compound & space group & system & functional & remark & result \\
\hline
GaN & - & Cd at the Ga position complexed with Fe at the Ga position, charge-state-specific ground-state geometry & DD-r2SCAN & the spin is unsure; not checked against measurements & relaxation volume in charge state +1 with the Fermi level at the valence band maximum 8.9 Å^3; relaxation volume in charge state +1 with the Fermi level at the conduction band minimum 14.9 Å^3; sensitivity of the defect formation energy to biaxial tensile strain in the (001) plane, charge state +1, electron chemical potential at the VBM -211 meV/%; lowest slope of formation energy vs. tensile strain among defect orientations, uniaxial stress along [100], charge +1, Fermi level at the valence band maximum -88 meV/%; formation energy change per unit tensile strain under [100] uniaxial stress, highest value over orientations, q = +1, E$_{F}$ at the valence band maximum -62 meV/% \\
GaAs & - & antisite Ga on the As sublattice complexed with an interstitial H atom, charge-state-specific ground-state geometry & r2SCAN & - & relaxation volume ΔV$_{rel}$ of the 0 charge state 11.4 Å^3; min. slope of formation energy vs. (001) biaxial tensile strain across orientational variants of the defect, charge 0 -65 meV/%; maximum dE_f/dε over defect orientations for biaxial tensile strain in the (001) plane, charge state 0 -56 meV/%; lowest slope of formation energy vs. tensile strain among defect orientations, uniaxial stress along [110], charge 0 -53 meV/%; strain derivative of the defect formation energy for uniaxial stress along [110] (tensile strain positive), charge state 0, maximum over defect orientations -3 meV/% \\
α-quartz GeO$_{2}$ & P3$_{1}$21, trigonal & F at the O position complexed with Y at the Ge position, charge-state-specific ground-state geometry & DD-r2SCAN & not checked against measurements & relaxation volume in charge state -2 with the Fermi level at the valence band maximum 23.7 Å^3; relaxation volume in charge state -2 with the Fermi level at the conduction band minimum 8.6 Å^3; sensitivity of the defect formation energy to biaxial tensile strain in the (001) plane, charge state -2, electron chemical potential at the VBM -99 meV/%; lowest slope of formation energy vs. tensile strain among defect orientations, uniaxial stress along [100], charge -2, Fermi level at the valence band maximum -69 meV/%; formation energy change per unit tensile strain under [100] uniaxial stress, highest value over orientations, q = -2, E$_{F}$ at the valence band maximum 5 meV/% \\
corundum (Al$_{2}$O$_{3}$) & - & N at the O position complexed with Y at the Al position, charge-state-specific ground-state geometry & DD-r2SCAN & not checked against measurements & relaxation volume ΔV$_{rel}$ of the 0 charge state 15.4 Å^3 \\
Si & - & substitutional Al complexed with substitutional Zn, charge-state-specific ground-state geometry & DD-r2SCAN & - & relaxation volume in charge state -1 with the Fermi level at the valence band maximum 7.4 Å^3; relaxation volume in charge state -1 with the Fermi level at the conduction band minimum 10.1 Å^3; sensitivity of the defect formation energy to biaxial tensile strain in the (001) plane, charge state -1, electron chemical potential at the VBM -57 meV/%; lowest slope of formation energy vs. tensile strain among defect orientations, uniaxial stress along [110], charge -1, Fermi level at the valence band maximum -78 meV/%; formation energy change per unit tensile strain under [110] uniaxial stress, highest value over orientations, q = -1, E$_{F}$ at the valence band maximum 24 meV/% \\
alpha-quartz SiO2 & P3221 & Ge on Si's site next to interstitial Li, in its lowest form at each charge & r2SCAN & not checked against measurements & relaxation volume in charge state +1 with the Fermi level at the valence band maximum 7.0 Å^3; relaxation volume in charge state +1 with the Fermi level at the conduction band minimum 21.9 Å^3; sensitivity of the defect formation energy to biaxial tensile strain in the (001) plane, charge state +1, electron chemical potential at the VBM -34 meV/%; lowest slope of formation energy vs. tensile strain among defect orientations, uniaxial stress along [100], charge +1, Fermi level at the valence band maximum -23 meV/%; formation energy change per unit tensile strain under [100] uniaxial stress, highest value over orientations, q = +1, E$_{F}$ at the valence band maximum -3 meV/% \\
GaSb & - & gallium–antimony divacancy, charge-state-specific ground-state geometry & DD-r2SCAN & not checked against measurements & relaxation volume ΔV$_{rel}$ of the 0 charge state 0.1 Å^3; slope of the defect formation energy versus biaxial strain in the (001) plane (tensile positive) for charge state 0 0 meV/%; lowest slope of formation energy vs. tensile strain among defect orientations, uniaxial stress along [110], charge 0 -14 meV/%; strain derivative of the defect formation energy for uniaxial stress along [110] (tensile strain positive), charge state 0, maximum over defect orientations 13 meV/% \\
zinc-blende GaP & F-43m & Ru on Ga's site, in its lowest form at each charge & HSE06 & not checked against measurements & relaxation volume ΔV$_{rel}$ of the 0 charge state -4.5 Å^3; min. slope of formation energy vs. (001) biaxial tensile strain across orientational variants of the defect, charge 0 -10 meV/%; maximum dE_f/dε over defect orientations for biaxial tensile strain in the (001) plane, charge state 0 47 meV/%; lowest slope of formation energy vs. tensile strain among defect orientations, uniaxial stress along [110], charge 0 -39 meV/%; strain derivative of the defect formation energy for uniaxial stress along [110] (tensile strain positive), charge state 0, maximum over defect orientations 30 meV/% \\
3C-SiC & - & Al at the Si position complexed with a Si vacancy, lowest-energy state along the hop path & HSE06 & the pair may not be bound; not checked against measurements & relaxation volume in charge state -1 with the Fermi level at the valence band maximum -5.9 Å^3; relaxation volume in charge state -1 with the Fermi level at the conduction band minimum -5.5 Å^3 \\
HfO$_{2}$ & Pca2$_{1}$, orthorhombic & La at the Hf position complexed with an interstitial H atom, charge-state-specific ground-state geometry & HSE06 & not checked against measurements & relaxation volume in charge state -2 with the Fermi level at the valence band maximum 16.1 Å^3; relaxation volume in charge state -2 with the Fermi level at the conduction band minimum 13.3 Å^3; sensitivity of the defect formation energy to biaxial tensile strain in the (001) plane, charge state -2, electron chemical potential at the VBM -222 meV/%; dE^f/dε under [100] uniaxial tension, charge state -2, E$_{F}$ = E$_{V}$ -38 meV/% \\
ordered Hf$_{0.5}$Zr$_{0.5}$O$_{2}$ & Pc, monoclinic & N at the O position complexed with Y at the Zr position, chemically ordered alloy, most stable configuration at every charge state & DD-r2SCAN & not checked against measurements & relaxation volume in charge state +1 with the Fermi level at the valence band maximum 11.2 Å^3; relaxation volume in charge state +1 with the Fermi level at the conduction band minimum 13.3 Å^3 \\
AlN & - & O at the N position complexed with Zr at the Al position, charge-state-specific ground-state geometry & DD-r2SCAN & the spin is unsure; not checked against measurements & relaxation volume ΔV$_{rel}$ of the 0 charge state 9.1 Å^3; slope of the defect formation energy versus biaxial strain in the (001) plane (tensile positive) for charge state 0 -277 meV/%; lowest slope of formation energy vs. tensile strain among defect orientations, uniaxial stress along [100], charge 0 -119 meV/%; strain derivative of the defect formation energy for uniaxial stress along [100] (tensile strain positive), charge state 0, maximum over defect orientations -58 meV/% \\
rhombohedral LaAlO3 & R-3c & Mg on Al's site next to N on O's site, in its lowest form at each charge & DD-r2SCAN & rough, as the host's stress is far from linear; not checked against measurements & relaxation volume in charge state +4 with the Fermi level at the valence band maximum 21.6 Å^3; relaxation volume in charge state +4 with the Fermi level at the conduction band minimum 16.3 Å^3; sensitivity of the defect formation energy to biaxial tensile strain in the (001) plane, charge state +4, electron chemical potential at the VBM -323 meV/%; lowest slope of formation energy vs. tensile strain among defect orientations, uniaxial stress along [100], charge +4, Fermi level at the valence band maximum -185 meV/%; formation energy change per unit tensile strain under [100] uniaxial stress, highest value over orientations, q = +4, E$_{F}$ at the valence band maximum 107 meV/% \\
C & Fd$\bar{3}$m, cubic & substitutional Mg complexed with an interstitial H atom, charge-state-specific ground-state geometry & HSE06 & - & relaxation volume in charge state -1 with the Fermi level at the valence band maximum 12.9 Å^3; relaxation volume in charge state -1 with the Fermi level at the conduction band minimum 12.0 Å^3; biaxial strain coefficient of the defect formation energy ((001) plane, tensile positive), lowest value over all orientations, charge state -1, Fermi energy at the valence-band edge -677 meV/%; largest (most positive) strain derivative of the formation energy among defect orientations, (001) biaxial tension, charge state -1, Fermi level at the valence band maximum -640 meV/%; lowest slope of formation energy vs. tensile strain among defect orientations, uniaxial stress along [110], charge -1, Fermi level at the valence band maximum -410 meV/%; formation energy change per unit tensile strain under [110] uniaxial stress, highest value over orientations, q = -1, E$_{F}$ at the valence band maximum -223 meV/% \\
HfN & Fm$\bar{3}$m, cubic & interstitial Br atom, ground-state configuration, Br substitutes on the N sublattice and kicks the N atom out, 4 N + 6 Hf nearest neighbours, N atoms displaced from ideal positions & r2SCAN & rough, from a coarse k-mesh & relaxation volume 28.1 Å^3 \\
AlAs & - & interstitial S atom, lowest-energy state along the hop path & HSE06 & not checked against measurements & relaxation volume ΔV$_{rel}$ of the 0 charge state 20.4 Å^3 \\
cuprite (Cu$_{2}$O) & - & Na at the Cu position complexed with an interstitial H atom, charge-state-specific ground-state geometry & DD-r2SCAN & not checked against measurements & relaxation volume ΔV$_{rel}$ of the 0 charge state 9.0 Å^3 \\
rutile SnO$_{2}$ & - & Al at the Sn position complexed with Sb at the Sn position, charge-state-specific ground-state geometry & HSEsol & not checked against measurements & relaxation volume in charge state +1 with the Fermi level at the valence band maximum -9.6 Å^3; relaxation volume in charge state +1 with the Fermi level at the conduction band minimum -1.1 Å^3 \\
cubic BAs & F$\bar{4}$3m, cubic & C at the As position complexed with a B vacancy, charge-state-specific ground-state geometry & r2SCAN & not checked against measurements & relaxation volume ΔV$_{rel}$ of the 0 charge state -12.4 Å^3; slope of the defect formation energy versus biaxial strain in the (001) plane (tensile positive) for charge state 0 168 meV/%; lowest slope of formation energy vs. tensile strain among defect orientations, uniaxial stress along [110], charge 0 44 meV/%; strain derivative of the defect formation energy for uniaxial stress along [110] (tensile strain positive), charge state 0, maximum over defect orientations 122 meV/% \\
Ta & Im-3m & Zn on Ta's site next to a vacancy of Ta, in the lowest form on its migration path & r2SCAN & a rival form or path lies close; the same calculation in PBEsol missed its lab check & relaxation volume -12.2 Å^3 \\
ZrSiO4 & I41/amd & Cl on O's site next to a vacancy of O, in the lowest form on its migration path & HSE06 & not checked against measurements & relaxation volume in charge state +1 with the Fermi level at the valence band maximum 5.9 Å^3; relaxation volume in charge state +1 with the Fermi level at the conduction band minimum 10.3 Å^3 \\
hafnon (HfSiO$_{4}$) & - & antisite Si on the Hf sublattice complexed with an O vacancy, charge-state-specific ground-state geometry & DD-r2SCAN & not checked against measurements & relaxation volume in charge state +2 with the Fermi level at the valence band maximum -10.6 Å^3; relaxation volume in charge state +2 with the Fermi level at the conduction band minimum -2.8 Å^3; sensitivity of the defect formation energy to biaxial tensile strain in the (001) plane, charge state +2, electron chemical potential at the VBM 414 meV/%; lowest slope of formation energy vs. tensile strain among defect orientations, uniaxial stress along [100], charge +2, Fermi level at the valence band maximum 76 meV/%; formation energy change per unit tensile strain under [100] uniaxial stress, highest value over orientations, q = +2, E$_{F}$ at the valence band maximum 316 meV/% \\
hexagonal La$_{2}$O$_{3}$ & P$\bar{3}$m1, trigonal & F at the O position complexed with Zr at the La position, charge-state-specific ground-state geometry & HSE06 & not checked against measurements & relaxation volume ΔV$_{rel}$ of the 0 charge state 0.6 Å^3; slope of the defect formation energy versus biaxial strain in the (001) plane (tensile positive) for charge state 0 -29 meV/%; lowest slope of formation energy vs. tensile strain among defect orientations, uniaxial stress along [100], charge 0 -51 meV/%; strain derivative of the defect formation energy for uniaxial stress along [100] (tensile strain positive), charge state 0, maximum over defect orientations 32 meV/% \\
diamond-cubic Ge & Fd-3m & N on Ge's site next to Si on Ge's site, in its lowest form at each charge & DD-r2SCAN & - & relaxation volume ΔV$_{rel}$ of the 0 charge state -21.9 Å^3; min. slope of formation energy vs. (001) biaxial tensile strain across orientational variants of the defect, charge 0 118 meV/%; maximum dE_f/dε over defect orientations for biaxial tensile strain in the (001) plane, charge state 0 138 meV/%; lowest slope of formation energy vs. tensile strain among defect orientations, uniaxial stress along [110], charge 0 5 meV/%; strain derivative of the defect formation energy for uniaxial stress along [110] (tensile strain positive), charge state 0, maximum over defect orientations 119 meV/% \\
ZnO & - & Tc at the Zn position, charge-state-specific ground-state geometry & HSE06 & the spin is unsure; not checked against measurements & relaxation volume in charge state +2 with the Fermi level at the valence band maximum 10.8 Å^3; relaxation volume in charge state +2 with the Fermi level at the conduction band minimum 16.0 Å^3; sensitivity of the defect formation energy to biaxial tensile strain in the (001) plane, charge state +2, electron chemical potential at the VBM -176 meV/%; lowest slope of formation energy vs. tensile strain among defect orientations, uniaxial stress along [100], charge +2, Fermi level at the valence band maximum -52 meV/%; formation energy change per unit tensile strain under [100] uniaxial stress, highest value over orientations, q = +2, E$_{F}$ at the valence band maximum -45 meV/% \\
sinoite (Si$_{2}$N$_{2}$O) & - & antisite N on the O sublattice complexed with an O vacancy, charge-state-specific ground-state geometry & HSE06 & not checked against measurements & relaxation volume ΔV$_{rel}$ of the 0 charge state -5.9 Å^3 \\
cubic Y$_{2}$O$_{3}$ & Ia$\bar{3}$, cubic & N at the O position complexed with N at the O position, charge-state-specific ground-state geometry & r2SCAN & not checked against measurements & relaxation volume in charge state +3 with the Fermi level at the valence band maximum 12.1 Å^3; relaxation volume in charge state +3 with the Fermi level at the conduction band minimum 25.2 Å^3 \\
NbN & P$\bar{6}$m2, hexagonal & migration of the Cl interstitial, at the highest saddle point of the 3D migration path, Cl with 1 N and 1 Nb neighbors and host N off-site, while at the energy minimum Cl displaces one N and sits on its site & r2SCAN & rough, from a coarse k-mesh & relaxation volume 19.7 Å^3 \\
MoN & Pnma, orthorhombic & migration of the O interstitial, kick-out ground state O_N, highest-energy saddle point along [010], nearest neighbours of O: 2 Mo, 2 N & r2SCAN & rough, from a coarse k-mesh & relaxation volume 14.9 Å^3 \\
InP & - & interstitial Ni atom, lowest-energy state along the hop path & PBEsol & the same calculation in r2SCAN missed its lab check & relaxation volume ΔV$_{rel}$ of the 0 charge state 3.7 Å^3 \\
monoclinic ZrO2 & P21/c & Cl on O's site next to Si on Zr's site, in its lowest form at each charge & DD-r2SCAN & not checked against measurements & relaxation volume in charge state -1 with the Fermi level at the valence band maximum 5.9 Å^3; relaxation volume in charge state -1 with the Fermi level at the conduction band minimum 5.6 Å^3; sensitivity of the defect formation energy to biaxial tensile strain in the (001) plane, charge state -1, electron chemical potential at the VBM -80 meV/%; dE^f/dε under [100] uniaxial tension, charge state -1, E$_{F}$ = E$_{V}$ -36 meV/% \\